DFT results

CaAl2Si2-type As$_{2}$BaCd$_{2}$, potassium atom occupying a barium lattice site (K$_{\mathrm{Ba}}$)
functional: HSE06 hybrid DFT
transition level above valence band (0/-1): 0.01 eV
transition level below conduction band (0/-1): 0.97 eV

Ca$_{3}$NP (space group No. 221), nitrogen vacancy (V$_{\mathrm{N}}$)
functional: r2SCAN with HSE06 band edges
remark: further charges may be stable; The perfect crystal gains by a distortion that a defect or a carrier set off in another calculation, so it is probably unstable at 0 K, and these numbers are for the undistorted form
transition level above valence band (+2/+1): 0.91 eV
transition level below conduction band (+2/+1): 0.72 eV
transition level above valence band (+1/0): 1.62 eV
transition level below conduction band (+1/0): 0.00 eV

spinel MgSc$_{2}$Se$_{4}$, zinc atom occupying a scandium lattice site (Zn$_{\mathrm{Sc}}$)
functional: r2SCAN with HSE06 band edges
remark: further charges may be stable
transition level above valence band (0/-1): 0.39 eV
transition level below conduction band (0/-1): 1.64 eV

C$_{15}$H$_{13}$ClN$_{2}$O$_{2}$S (space group No. 2), sulfur vacancy (V$_{\mathrm{S}}$)
functional: DD-RSH-CAM
transition level above valence band (+1/0): 0.41 eV
transition level below conduction band (+1/0): 4.10 eV